{"compound": "a-InGaO (In:Ga = 1:5)", "system": "Ga atom (neighbours O at 1.86, 1.88, 1.90, 1.97 and 2.00 Å; nearest metal Ga at 2.85 Å; 5.46 Å from the defect) at an O vacancy (charge +1; the missing O was bonded to 1 In and 2 Ga; nearest metals In at 2.1 Å, Ga at 2.2 Å, Ga at 2.4 Å, Ga at 2.8 Å and Ga at 2.8 Å)", "method": "HSE06 on r2SCAN geometries", "remark": "not checked against measurements; a learned potential made the glass; this method's Ga and In couplings were 30 to 70% too small in two measured radicals; the isotropic part lacks core polarization; this form is never the stable one in HSE06", "A_iso(⁶⁹Ga) [MHz]": 43.6, "⁶⁹Ga hyperfine tensor eigenvalue closest to zero [MHz]": 41.2, "principal value of A(⁶⁹Ga) with the second-largest magnitude [MHz]": 41.6, "principal ⁶⁹Ga hyperfine coupling constant of largest magnitude [MHz]": 47.9}
{"compound": "amorphous 3:2:1 indium-gallium-zinc oxide", "system": "Ga atom (neighbours O at 1.81, 1.82 and 1.85 Å; nearest metal Zn at 2.99 Å; 1.72 Å from the defect) at an O vacancy with one H 3.3 Å away (charge 0; as H on metal; the missing O was bonded to 1 Ga and 3 Zn; the metals nearest to the vacant site are Ga at 1.7 Å, In at 1.9 Å, Zn at 2.2 Å, Ga at 3.3 Å and In at 3.8 Å)", "method": "HSE06 on r2SCAN geometries", "remark": "not checked against measurements; a learned potential made the glass; this method's Ga and In couplings were 30 to 70% too small in two measured radicals; the isotropic part lacks core polarization; this form is never the stable one in HSE06", "A_iso(⁶⁹Ga) [MHz]": 788, "⁶⁹Ga hyperfine tensor eigenvalue closest to zero [MHz]": 738, "principal value of A(⁶⁹Ga) with the second-largest magnitude [MHz]": 740, "principal ⁶⁹Ga hyperfine coupling constant of largest magnitude [MHz]": 884}
{"compound": "amorphous Ga-Zn oxide (Ga:Zn = 1:1)", "system": "Ga atom (neighbours O at 1.82, 1.93 and 1.95 Å; nearest metal Ga at 2.87 Å; 1.9 Å from the defect) with the most spin in its sphere at an O vacancy holding one H (charge 0; as H on metal; the missing O was bonded to 1 Ga and 3 Zn; nearest metals Zn at 1.8 Å, Zn at 1.9 Å, Ga at 1.9 Å, Ga at 2.9 Å and Zn at 3.0 Å)", "method": "r2SCAN", "remark": "not checked against measurements; a learned potential made the glass; it may ionize in a larger cell; this method's Ga and In couplings were 30 to 70% too small in two measured radicals; the isotropic part lacks core polarization; this form is never the stable one in HSE06", "A_iso(⁶⁹Ga) [MHz]": 3676, "⁶⁹Ga hyperfine tensor eigenvalue closest to zero [MHz]": 3608, "principal value of A(⁶⁹Ga) with the second-largest magnitude [MHz]": 3610, "principal ⁶⁹Ga hyperfine coupling constant of largest magnitude [MHz]": 3809}
{"compound": "amorphous In-Ga oxide (In:Ga = 1:2)", "system": "Ga atom (neighbours O at 1.83, 1.84, 1.85 and 1.89 Å; nearest metal Ga at 3.03 Å; 5.36 Å from the defect) at an O vacancy holding one H (charge 0; as H on metal; the missing O was bonded to 1 In and 3 Ga; nearest metals Ga at 1.4 Å, Ga at 2.2 Å, In at 2.3 Å, Ga at 2.7 Å and Ga at 3.3 Å)", "method": "HSE06 on r2SCAN geometries", "remark": "not checked against measurements; a learned potential made the glass; it may ionize in a larger cell; this method's Ga and In couplings were 30 to 70% too small in two measured radicals; the isotropic part lacks core polarization; this form is never the stable one in HSE06", "A_iso(⁶⁹Ga) [MHz]": 103, "⁶⁹Ga hyperfine tensor eigenvalue closest to zero [MHz]": 100, "principal value of A(⁶⁹Ga) with the second-largest magnitude [MHz]": 100, "principal ⁶⁹Ga hyperfine coupling constant of largest magnitude [MHz]": 109}
{"compound": "amorphous In-Ga-Zn oxide (In:Ga:Zn = 2:1:2)", "system": "metal with the most spin at an O vacancy holding one H (charge 0; with one electron trapped on metals)", "method": "HSE06 on r2SCAN geometries", "remark": "not checked against measurements; a learned potential made the glass; this method's Ga and In couplings were 30 to 70% too small in two measured radicals; the isotropic part lacks core polarization; such forms are almost never the stable ones; most sites may ionize in a larger cell", "average Fermi contact coupling A_iso of ⁶⁹Ga over the 4 sites where that is Ga [MHz]": 2731, "minimum isotropic hyperfine coupling constant of ⁶⁹Ga over 4 sites where that is Ga [MHz]": 1545, "highest isotropic ⁶⁹Ga hyperfine coupling constant among 4 sites where that is Ga [MHz]": 3689, "1σ scatter of the gallium-69 isotropic hyperfine interaction over 4 sites where that metal is Ga [MHz]": 910}
{"compound": "low-density a-InGaZnO4 model with ρ = 5.24 g·cm⁻³", "system": "Ga atom (neighbours O at 1.79, 1.82 and 1.85 Å; H at 1.84 Å; nearest metal Ga at 3.29 Å; 1.83 Å from the defect) at an O vacancy holding one H (charge 0; as H on metal; the missing O was bonded to 2 Ga and 1 Zn; nearest metals Ga at 1.8 Å, Ga at 1.8 Å, In at 3.0 Å, Zn at 3.1 Å and Zn at 4.0 Å)", "method": "r2SCAN", "remark": "not checked against measurements; a learned potential made the glass; this method's Ga and In couplings were 30 to 70% too small in two measured radicals; the isotropic part lacks core polarization; this form is never the stable one in HSE06", "A_iso(⁶⁹Ga) [MHz]": -9.5, "⁶⁹Ga hyperfine tensor eigenvalue closest to zero [MHz]": -0.5, "principal value of A(⁶⁹Ga) with the second-largest magnitude [MHz]": -13.7, "principal ⁶⁹Ga hyperfine coupling constant of largest magnitude [MHz]": -14.3}
{"compound": "amorphous 1:4:1 indium-gallium-zinc oxide", "system": "Ga atom (neighbours O at 1.82, 1.86 and 1.95 Å; nearest metal Zn at 2.62 Å; 3.17 Å from the defect) with the most spin in its sphere at an O vacancy holding one H (charge 0; as H on metal; the missing O was bonded to 1 In, 1 Ga and 1 Zn; nearest metals Zn at 2.3 Å, Ga at 2.4 Å, In at 2.6 Å, Ga at 2.9 Å and Zn at 3.1 Å)", "method": "HSE06 on r2SCAN geometries", "remark": "not checked against measurements; a learned potential made the glass; this method's Ga and In couplings were 30 to 70% too small in two measured radicals; the isotropic part lacks core polarization; this form is never the stable one in HSE06", "A_iso(⁶⁹Ga) [MHz]": 2408, "⁶⁹Ga hyperfine tensor eigenvalue closest to zero [MHz]": 2338, "principal value of A(⁶⁹Ga) with the second-largest magnitude [MHz]": 2345, "principal ⁶⁹Ga hyperfine coupling constant of largest magnitude [MHz]": 2541}
{"compound": "amorphous Ga-Zn oxide (Ga:Zn = 1:2)", "system": "Ga atom (neighbours O at 1.83, 1.84 and 1.90 Å; H at 1.65 Å; nearest metal Ga at 3.04 Å; 1.65 Å from the defect) at an O vacancy holding one H (charge 0; as H on metal; the missing O was bonded to 1 Ga and 3 Zn; nearest metals Zn at 1.7 Å, Zn at 2.0 Å, Zn at 2.1 Å, Ga at 2.2 Å and Zn at 3.3 Å)", "method": "LAK on r2SCAN geometries", "remark": "not checked against measurements; a learned potential made the glass; the isotropic part lacks core polarization; this form is never the stable one in HSE06", "A_iso(⁶⁹Ga) [MHz]": 580, "⁶⁹Ga hyperfine tensor eigenvalue closest to zero [MHz]": 550, "principal value of A(⁶⁹Ga) with the second-largest magnitude [MHz]": 551, "principal ⁶⁹Ga hyperfine coupling constant of largest magnitude [MHz]": 640}
{"compound": "amorphous 2:3:1 indium-gallium-zinc oxide", "system": "Ga atom (neighbours O at 1.86, 1.86 and 1.88 Å; nearest metal Ga at 2.82 Å; 1.63 Å from the defect) with the most spin in its sphere at an O vacancy with one H 2.3 Å away (charge 0; as H on metal; the missing O was bonded to 2 Ga and 1 Zn; the metals nearest to the vacant site are Ga at 1.6 Å, Zn at 2.6 Å, Ga at 2.9 Å, Zn at 3.4 Å and Ga at 3.4 Å)", "method": "LAK on r2SCAN geometries", "remark": "not checked against measurements; a learned potential made the glass; the isotropic part lacks core polarization; this form is never the stable one in HSE06", "A_iso(⁶⁹Ga) [MHz]": 3523, "⁶⁹Ga hyperfine tensor eigenvalue closest to zero [MHz]": 3438, "principal value of A(⁶⁹Ga) with the second-largest magnitude [MHz]": 3441, "principal ⁶⁹Ga hyperfine coupling constant of largest magnitude [MHz]": 3691}
{"compound": "amorphous In-Ga-Zn oxide (In:Ga:Zn = 1:3:6)", "system": "Ga atom (neighbours O at 1.80, 1.82, 1.85 and 1.90 Å; nearest metal Zn at 3.13 Å; 6.89 Å from the defect) at an O vacancy holding one H (charge 0; as H on metal; the missing O was bonded to 4 Zn; nearest metals Zn at 1.8 Å, Zn at 2.2 Å, Zn at 2.8 Å, Zn at 2.9 Å and In at 3.4 Å)", "method": "LAK on r2SCAN geometries", "remark": "not checked against measurements; a learned potential made the glass; it may ionize in a larger cell; the isotropic part lacks core polarization; this form is never the stable one in HSE06", "A_iso(⁶⁹Ga) [MHz]": 119, "⁶⁹Ga hyperfine tensor eigenvalue closest to zero [MHz]": 114, "principal value of A(⁶⁹Ga) with the second-largest magnitude [MHz]": 115, "principal ⁶⁹Ga hyperfine coupling constant of largest magnitude [MHz]": 129}
{"compound": "a-GaZnO (Ga:Zn = 5:1)", "system": "Ga atom (neighbours O at 1.84, 1.85, 1.88 and 1.90 Å; nearest metal Ga at 3.08 Å; 4.25 Å from the defect) at an O vacancy holding one H (charge 0; as H on metal; the missing O was bonded to 2 Ga and 2 Zn; nearest metals Zn at 1.8 Å, Ga at 1.9 Å, Ga at 2.0 Å, Zn at 2.2 Å and Ga at 3.3 Å)", "method": "r2SCAN", "remark": "not checked against measurements; a learned potential made the glass; it may ionize in a larger cell; this method's Ga and In couplings were 30 to 70% too small in two measured radicals; the isotropic part lacks core polarization; this form is never the stable one in HSE06", "A_iso(⁶⁹Ga) [MHz]": 121, "⁶⁹Ga hyperfine tensor eigenvalue closest to zero [MHz]": 118, "principal value of A(⁶⁹Ga) with the second-largest magnitude [MHz]": 119, "principal ⁶⁹Ga hyperfine coupling constant of largest magnitude [MHz]": 125}
{"compound": "amorphous In-Ga-Zn oxide (In:Ga:Zn = 2:1:1)", "system": "Ga atom (neighbours O at 1.84, 1.89 and 1.95 Å; nearest metal In at 2.97 Å; 1.75 Å from the defect) with the most spin in its sphere at an O vacancy with one H 2.0 Å away (charge 0; as H on metal; the missing O was bonded to 1 In, 1 Ga and 1 Zn; the metals nearest to the vacant site are Ga at 1.7 Å, In at 2.3 Å, Zn at 2.6 Å, Zn at 2.9 Å and Ga at 3.4 Å)", "method": "r2SCAN", "remark": "not checked against measurements; a learned potential made the glass; this method's Ga and In couplings were 30 to 70% too small in two measured radicals; the isotropic part lacks core polarization; this form is never the stable one in HSE06", "A_iso(⁶⁹Ga) [MHz]": 2540, "⁶⁹Ga hyperfine tensor eigenvalue closest to zero [MHz]": 2465, "principal value of A(⁶⁹Ga) with the second-largest magnitude [MHz]": 2467, "principal ⁶⁹Ga hyperfine coupling constant of largest magnitude [MHz]": 2689}
{"compound": "a-InGaO (In:Ga = 2:1)", "system": "metal with the most spin at an O vacancy (charge +1)", "method": "HSE06 on r2SCAN geometries", "remark": "not checked against measurements; a learned potential made the glass; this method's Ga and In couplings were 30 to 70% too small in two measured radicals; the isotropic part lacks core polarization; such forms are almost never the stable ones; most sites may ionize in a larger cell; some sites ionize in HSE06", "average Fermi contact coupling A_iso of ⁶⁹Ga over the 7 sites where that is Ga [MHz]": 1727, "minimum isotropic hyperfine coupling constant of ⁶⁹Ga over 7 sites where that is Ga [MHz]": 1134, "highest isotropic ⁶⁹Ga hyperfine coupling constant among 7 sites where that is Ga [MHz]": 2607, "1σ scatter of the gallium-69 isotropic hyperfine interaction over 7 sites where that metal is Ga [MHz]": 540}
{"compound": "amorphous 1:3:2 indium-gallium-zinc oxide", "system": "Ga atom (neighbours O at 1.82, 1.83, 1.85 and 1.89 Å; nearest metal In at 3.01 Å; 4.78 Å from the defect) at an O vacancy holding one H (charge 0; as H on metal; the missing O was bonded to 1 In and 2 Ga; nearest metals Ga at 1.8 Å, Ga at 2.0 Å, In at 2.4 Å, Zn at 3.3 Å and In at 3.6 Å)", "method": "r2SCAN", "remark": "not checked against measurements; a learned potential made the glass; this method's Ga and In couplings were 30 to 70% too small in two measured radicals; the isotropic part lacks core polarization; this form is never the stable one in HSE06", "A_iso(⁶⁹Ga) [MHz]": 40.6, "⁶⁹Ga hyperfine tensor eigenvalue closest to zero [MHz]": 38.9, "principal value of A(⁶⁹Ga) with the second-largest magnitude [MHz]": 40.3, "principal ⁶⁹Ga hyperfine coupling constant of largest magnitude [MHz]": 42.6}